Simulation summary

When a Ga atom (bonded to 5 O at 1.89 to 1.99 Å) in amorphous InGaZnO$_4$ quenched at 3 K/ps (defect-free, quenched sample 8) is calculated with r2SCAN with semicore states (remark: such values missed their lab check; a learned potential made the glass), the NQCC C_Q for Ga-71 is 4.1 MHz.